Computed values

a-HfO₂ slab with a surface OH concentration of 6.7 per nm², reaction O-Zr(C5H5)(NMe2)2* + H2O → O-Zr(C5H5)(NMe2)(OH)* + HNMe2 (co-reactant's ligand exchange; following O-H* + ZrCp(NMe2)3 → O-Zr(C5H5)(NMe2)2* + HNMe2; the grafted Zr is bonded to one O and one OH of the surface), 1.19 nm² cell by r²SCAN+rVV10 (remark: one patch of a glass that a learned potential made) => highest occupied level of the slab (before the step, relative to vacuum) -4.61 eV, lowest unoccupied level of the slab (before the step, relative to vacuum) -1.48 eV, highest occupied level of the slab (after the step, with any gaseous product gone, relative to vacuum) -5.57 eV, lowest unoccupied level of the slab (after the step, with any gaseous product gone, relative to vacuum) -1.52 eV
α-cristobalite SiO₂(101) surface with 4.9 single silanol groups/nm², reaction O-AlEt2* + H → O-AlEt* + C2H6 (ligand's removal by a hydrogen atom; following O-H* + AlEt3 → O-AlEt2* + C2H6; the grafted Al is bonded to one O and one OH of the surface), 1.63 nm² cell by r²SCAN+rVV10 => highest occupied level of the slab (after the step, with any gaseous product gone, relative to vacuum) -4.15 eV, lowest unoccupied level of the slab (after the step, with any gaseous product gone, relative to vacuum) -2.12 eV, change in the cell's outward dipole (after the step, with any gaseous product gone, from the surface before the step) -0.01 e Å
H-terminated Si₀.₅Ge₀.₅(100)-(2×1) with one H per dimer atom, etch step (*Si)Ge(OH)3 + H2O(g) + H2O(g) → *SiH + Ge(OH)4(g) + H2O(g) (H2O breaking the last Ge-Si back bond, with a second H2O as the proton's relay; once the site has reacted with 2 H2O), at the Ge that starts bonded to O at 1.78, O at 1.79, O at 1.80 and Si at 2.40 Å, whose 2.40 Å bond breaks, 1.22 nm² cell by r²SCAN+rVV10 (remark: its k-points omit Γ, so the gap may be too wide; may include the relief of strain in an etched pit; one random arrangement of the alloy) => highest occupied level of the slab (after the step, with any gaseous product gone, relative to vacuum) -5.09 eV, lowest unoccupied level of the slab (after the step, with any gaseous product gone, relative to vacuum) -3.26 eV
clean AlN(112̄0) slab, neutral Sc atom on Al's site, 1.07 nm² cell by r²SCAN+rVV10 (remark: its k-points omit Γ, so the gap may be too wide) => highest occupied level of the slab (with Sc in the third atomic layer, relative to vacuum) -6.06 eV, lowest unoccupied level of the slab (with Sc in the third atomic layer, relative to vacuum) -2.05 eV, highest occupied level of the slab (with Sc in the fourth atomic layer, relative to vacuum) -6.10 eV, lowest unoccupied level of the slab (with Sc in the fourth atomic layer, relative to vacuum) -2.08 eV
β-Si₃N₄(0001) surface with 6.0 NH₂/nm² and 6.0 NH/nm², reaction N-InMe(NH2)* + NH3 → N-In(NH2)2* + CH4 (co-reactant's ligand exchange; following N-H* + InMe3 → N-InMe2* + CH4 and then N-InMe2* + NH3 → N-InMe(NH2)* + CH4; the grafted In is bonded to one N and two NH2 of the surface), 1.50 nm² cell by r²SCAN+rVV10 => highest occupied level of the slab (before the step, relative to vacuum) -4.48 eV, lowest unoccupied level of the slab (before the step, relative to vacuum) -0.90 eV, change in the cell's outward dipole (at the transition state, from the surface before the step) -0.10 e Å
(101̄0) face of AlN with all outermost Al singly NH₂-terminated and all outermost N singly H-terminated, reaction N-AlMeCl* + N → N-AlCl(CH2)* + NH (hydrogen abstraction by a radical; following N-H* + AlMe2Cl → N-AlMeCl* + CH4; the grafted Al is bonded to one N and one NH2 of the surface), 0.93 nm² cell by r²SCAN+rVV10 => highest occupied level of the slab (before the step, relative to vacuum) -5.77 eV, lowest unoccupied level of the slab (before the step, relative to vacuum) -1.59 eV, highest occupied level of the slab (after the step, with any gaseous product gone, relative to vacuum) -5.65 eV, lowest unoccupied level of the slab (after the step, with any gaseous product gone, relative to vacuum) -2.75 eV
hydroxylated α-Al₂O₃ (0001) with a bridging OH density of 15.3 nm⁻², reaction O-H* + SiMe2(OMe)2 → O-SiMe2(OMe)* + MeOH (first ligand exchange), 1.37 nm² cell by r²SCAN+rVV10 => highest occupied level of the slab (before the step, relative to vacuum) -5.57 eV, lowest unoccupied level of the slab (before the step, relative to vacuum) -0.60 eV, change in the cell's outward dipole (at the transition state, from the surface before the step) -0.13 e Å
clean Si(001)-2×1, reaction AlCl3(g) → AlCl2* + Cl* (dissociative adsorption; the two halves go to the two atoms of one dimer) at whichever two nearby dimer atoms give the lowest path (bare Si and bare Si), 2.36 nm² cell by r²SCAN+rVV10 (remark: its k-points omit Γ, so the gap may be too wide) => highest occupied level of the slab (before the step, relative to vacuum) -5.35 eV, lowest unoccupied level of the slab (before the step, relative to vacuum) -4.77 eV